1. W2Mo2Si7Ge (space group I4mm): PBEsol polycrystalline longitudinal elastic wave velocity vl 7.476 km/s, shear sound speed (polycrystalline) 4.736 km/s, Debye temperature derived from elastic moduli 651.2 K
2. Mg2TiGeO6 (space group R3): PBEsol polycrystalline longitudinal elastic wave velocity vl 8.197 km/s, shear sound speed (polycrystalline) 4.522 km/s, Debye temperature derived from elastic moduli 696.4 K
3. Y₃LuZr₂P₆ (space group Amm2, orthorhombic): PBEsol (remark: doubtful: it relaxed to a cell whose proportions differ from the given one's by over 8%) polycrystalline longitudinal elastic wave velocity vl 6.105 km/s, shear sound speed (polycrystalline) 3.633 km/s, Debye temperature derived from elastic moduli 440.3 K
4. Nb₃Te (space group Pm3̄n, cubic): PET-OMAD-S (machine-learned potential) polycrystalline longitudinal elastic wave velocity vl 5.612 km/s, shear sound speed (polycrystalline) 3.140 km/s, Debye temperature derived from elastic moduli 397.7 K